DFT results

| formula | case | functional | interatomic distance R(W-H) of the cleaving bond [Å] | W-H Mayer bond order (breaking bond) | interatomic distance R(H-O) of the cleaving bond [Å] | H-O Mayer bond order (breaking bond) | incipient W–O bond distance [Å] | Mayer's bond order for the nascent tungsten-oxygen bond |
|---|---|---|---|---|---|---|---|---|
| transition state of the gas-phase protolysis WH2Cp2 + H2O2 → WH(OOH)Cp2 + H2 | singlet reaction channel | ωB97X-D3(BJ) | 2.31 | 0.31 | 1.43 | 0.19 | 2.65 | 0.33 |